Calculated properties

r2SCAN+rVV10 run on triclinic tin(IV) iodate (P-1) finished: hole effective mass along a direction 14° from [10−1] = 1.6 mₑ, effective hole mass along a direction 25 degrees from the crystallographic b axis = 2.4 mₑ, hole band mass in a direction inclined at 30° to [100] = 4.8 mₑ
r2SCAN run on orthorhombic scandium zinc germanide (Sc2Zn3Ge3) (Pmmm) finished: maximum ρλ over the transport axes = 14.0 ×10⁻¹⁶ Ω m²